Calculated properties

* dimethyldimethoxygermane at a process temperature of 450 °C: our DFT code (PBE-D3) reaction energy on oxide -0.20 eV, log10 of the selectivity for oxide 0.99, log10 of the exposure that coats the hole, in Pa·s 4.91, log10 of the slower surface's coated share -0.57
* Ge(iPr)Cl2(N(C(C)C)C(C)CF), 400 °C: our DFT code (PBE-D3) reaction energy on oxide -0.51 eV, log10 of the selectivity for oxide 1.24, log10 of the exposure that coats the hole, in Pa·s 3.21
* B(CH3)2Cl precursor at a process temperature of 300 °C: our DFT code (PBE-D3) reaction energy on oxide -0.37 eV, log10 of the selectivity for oxide -2.43, log10 of the exposure that coats the hole, in Pa·s 1.64
* SnMe2(OCH2CF3)2, 250 °C: B3LYP-D3(BJ) reaction energy on oxide -0.21 eV
* B(CH3)2Cl precursor at a process temperature of 100 °C: B3LYP-D3(BJ) reaction energy on oxide -0.49 eV
* dimethylsilyldimethylamine (DMSDMA) at 120 °C: our DFT code (PBE-D3) reaction energy on oxide -0.65 eV, log10 of the selectivity for oxide 9.08, log10 of the exposure that coats the hole, in Pa·s 3.30, log10 of the slower surface's coated share -8.59
* Ge(iPr)Cl2(N(CCF)C(C)(C)C), 400 °C: B3LYP-D3(BJ) reaction energy on oxide -0.54 eV
* Ti(NHMe)4, 150 °C: B3LYP-D3(BJ) reaction energy on oxide -1.03 eV
* Si(OMe)(NMe2)3 at 200 °C: B3LYP-D3(BJ) reaction energy on oxide -0.82 eV
* SiH3(NMe2), 100 °C: PySCF (B3LYP, small basis) reaction energy on oxide -0.55 eV, log10 of the slower surface's coated share -9.41
* BCl3 in a process run at 200 °C: PySCF (B3LYP, small basis) reaction energy on oxide -0.56 eV, log10 of the selectivity for oxide -2.90, log10 of the exposure that coats the hole, in Pa·s 3.21, log10 of the slower surface's coated share -2.41
* B(CCC(F)(F)F)Cl2 at a process temperature of 100 °C: B3LYP-D3(BJ) reaction energy on oxide -0.67 eV
* SiMe(NMe2)3, 400 °C: our DFT code (PBE-D3) reaction energy on oxide -0.74 eV, log10 of the selectivity for oxide 5.88, log10 of the slower surface's coated share -5.40
* BMe2Cl, 150 °C: B3LYP-D3(BJ) reaction energy on oxide -0.49 eV